{"formula": "Ba7Ca5", "sg": "Cmmm", "xc": "r²SCAN", "Bader volume averaged over Ba sites [Å^3]": 53.0, "Bader volume averaged over Ca sites [Å^3]": 59.1}
{"formula": "BaScAsH2", "sg": "Cmcm", "xc": "r²SCAN", "Bader volume averaged over Ba sites [Å^3]": 25.9, "Bader volume averaged over Sc sites [Å^3]": 11.3, "Bader volume averaged over As sites [Å^3]": 35.2, "Bader volume averaged over H sites [Å^3]": 10.8}
{"formula": "BaAc2MnS5", "sg": "I4/mcm", "xc": "r2SCAN+rVV10", "Bader volume averaged over Ba sites [Å^3]": 27.5, "Bader volume averaged over Mn sites [Å^3]": 12.9, "Bader volume averaged over Ac sites [Å^3]": 23.3, "Bader volume averaged over S sites [Å^3]": 29.2}
{"formula": "Au2GeTe2", "sg": "P21/c", "xc": "r2SCAN+rVV10", "Bader volume averaged over Au sites [Å^3]": 26.1, "Bader volume averaged over Ge sites [Å^3]": 20.6, "Bader volume averaged over Te sites [Å^3]": 35.3}
{"formula": "Cd2AuPuO6", "sg": "C2/m", "xc": "r2SCAN+U", "Bader volume averaged over Cd sites [Å^3]": 15.9, "Bader volume averaged over Au sites [Å^3]": 19.8, "Bader volume averaged over Pu sites [Å^3]": 15.7, "Bader volume averaged over O sites [Å^3]": 13.6}
{"formula": "In2Bi", "sg": "I4/mmm", "xc": "r2SCAN+rVV10", "Bader volume averaged over In sites [Å^3]": 26.1, "Bader volume averaged over Bi sites [Å^3]": 31.9}
{"formula": "Nb2FeIn", "sg": "P4/mmm", "xc": "r²SCAN", "Bader volume averaged over Nb sites [Å^3]": 16.3, "Bader volume averaged over Fe sites [Å^3]": 14.1, "Bader volume averaged over In sites [Å^3]": 21.6}
{"formula": "EuRh6Si4", "sg": "P-6m2", "xc": "r²SCAN", "Bader volume averaged over Eu sites [Å^3]": 16.8, "Bader volume averaged over Rh sites [Å^3]": 16.5, "Bader volume averaged over Si sites [Å^3]": 11.0}
{"formula": "SrGa12O19", "sg": "P63mc", "xc": "r²SCAN", "Bader volume averaged over Sr sites [Å^3]": 16.6, "Bader volume averaged over Ga sites [Å^3]": 7.3, "Bader volume averaged over O sites [Å^3]": 12.0}
{"formula": "La2O2(O2)", "sg": "C2/m", "xc": "r²SCAN", "Bader volume averaged over La sites [Å^3]": 18.6, "Bader volume averaged over O sites [Å^3]": 14.0}
{"formula": "BaHfSe3", "sg": "Cmcm", "xc": "r2SCAN+rVV10", "Bader volume averaged over Ba sites [Å^3]": 28.8, "Bader volume averaged over Hf sites [Å^3]": 13.0, "Bader volume averaged over Se sites [Å^3]": 34.8}
{"formula": "Ba2Ge2Bi", "sg": "Cmmm", "xc": "r2SCAN+rVV10", "Bader volume averaged over Ba sites [Å^3]": 28.3, "Bader volume averaged over Ge sites [Å^3]": 28.9, "Bader volume averaged over Bi sites [Å^3]": 43.5}